Calculated properties

Task: estimate the PET-MAD-S 1.6+D3(BJ) (machine-learned potential) result for BeO (space group P42/mnm) (+1% biaxial strain in the (100) plane).
Answer: E(ε) − E(0) 1.856 meV per atom and mean in-plane stress (negative in compression) 4.244 GPa

Task: estimate the SevenNet-0 (machine-learned potential) result for Ag3HfF7 (space group Cm) (-1.2% uniaxial strain along [100]).
Answer: E(ε) − E(0) 0.221 meV per atom and uniaxial stress (+ tensile, − compressive) -0.376 GPa

Q: What does DFT (PBEsol) give for HfZrTiNi4As3P (space group Pm) (+1% biaxial strain in the (001) plane)?
A: The E(ε) − E(0) is 2.226 meV per atom and the mean in-plane stress (negative in compression) is 2.598 GPa.

Task: estimate the PET-OMat-S (machine-learned potential) result for Ni2Ge (space group P-62m) (+2% biaxial strain in the (0001) plane, other dimensions held).
Answer: E(ε) − E(0) 11.56 meV per atom and mean in-plane stress (negative in compression) 7.352 GPa

Q: What does r2SCAN+D3(BJ) give for ZrTi3Se12 (space group Cm) (+1% uniaxial strain along [100], other dimensions held)?
A: The E(ε) − E(0) is 0.536 meV per atom and the uniaxial stress (+ tensile, − compressive) is 0.921 GPa.

Q: What does r2SCAN+D3(BJ) give for ordered Zr0.5Ti0.5SeS (space group P2/m) (+1.5% biaxial strain in the (100) plane)?
A: The E(ε) − E(0) is 4.545 meV per atom and the mean in-plane stress (negative in compression) is 2.248 GPa.

Q: What does MACE-MPA-0 (machine-learned potential) give for TiSiC2 (space group P63mc) (-0.75% uniaxial strain along [11-20])?
A: The E(ε) − E(0) is 0.370 meV per atom and the uniaxial stress (+ tensile, − compressive) is -1.343 GPa.

Task: estimate the PET-OMat-S+D3(BJ) (machine-learned potential) result for ReMoVSe5Te (space group Cm) (+3.6% shear strain between [010] and [100]).
Answer: E(ε) − E(0) 2.385 meV per atom and shear stress component 1.054 GPa

Q: What does r2SCAN+SOC give for Na2ThSb2 (space group P-3m1) (+1.5% shear strain between [1-100] and [11-20])?
A: The E(ε) − E(0) is 0.545 meV per atom and the shear stress component is 0.367 GPa.

Task: estimate the SevenNet-l3i5 (machine-learned potential) result for MnP-type vanadium monosulfide (-0.8% uniaxial strain along [100]).
Answer: E(ε) − E(0) 0.365 meV per atom and uniaxial stress (+ tensile, − compressive) -1.079 GPa

Task: estimate the MACE-MPA-0 (machine-learned potential) result for Fe5PtCoNi3 (space group P4mm) (-0.8% biaxial strain in the (001) plane).
Answer: E(ε) − E(0) 0.786 meV per atom and mean in-plane stress (negative in compression) -1.335 GPa

Q: What does PET-OMat-S (machine-learned potential) give for Co5Al (space group P-62m) (-1% biaxial strain in the (0001) plane)?
A: The E(ε) − E(0) is 2.750 meV per atom and the mean in-plane stress (negative in compression) is -3.971 GPa.

Task: estimate the SevenNet-0 (machine-learned potential) result for Zr6N (space group P-31m) (-1% uniaxial strain along [11-20]).
Answer: E(ε) − E(0) 0.192 meV per atom and uniaxial stress (+ tensile, − compressive) -0.288 GPa

Task: estimate the MACE-MPA-0 (machine-learned potential) result for RbHg2ScTe4 (space group I222) (+2.25% shear strain between [010] and [100]).
Answer: E(ε) − E(0) 0.583 meV per atom and shear stress component 0.194 GPa

Task: estimate the MACE-MPA-0 (machine-learned potential) result for La4Pd3Rh (space group P-1) (+2% biaxial strain in the (001) plane).
Answer: E(ε) − E(0) 4.516 meV per atom and mean in-plane stress (negative in compression) 1.412 GPa

Task: estimate the SevenNet-0 (machine-learned potential) result for ordered TiTa0.5Nb0.5Co6 (space group P4/mmm) (-0.8% uniaxial strain along [100]).
Answer: E(ε) − E(0) 0.195 meV per atom and uniaxial stress (+ tensile, − compressive) -0.641 GPa